Simulation summary

Task: estimate the r²SCAN result for Ti on C's site in Si2CN4 (Aea2).
Answer: nearest-neighbour Ti–N distance, charge state -4 1.80 Å and distance of the Ti atom from the lattice site, charge -4 1.28 Å